Task: estimate the DFT-r2SCAN result for SrMg2Sn (P4/nmm, no. 129).
Answer: interband ε2 (0.5 eV) 11, interband ε2 (0.75 eV) 10, interband ε2 (1 eV) 9.4, interband ε2 (1.25 eV) 19, interband ε2 (1.5 eV) 15 and interband ε2 (2 eV) 30

Q: What does DFT-r2SCAN give for BaMg3Ag2 (P6/mmm, no. 191)?
A: The interband ε2 (0.5 eV) is 108, the interband ε2 (0.75 eV) is 57, the interband ε2 (1 eV) is 33, the interband ε2 (1.25 eV) is 24, the interband ε2 (1.5 eV) is 22 and the interband ε2 (2 eV) is 11.